Calculated properties

* cubic perovskite CaZrO<sub>3</sub>: TPSS electron band mass 0.52 m₀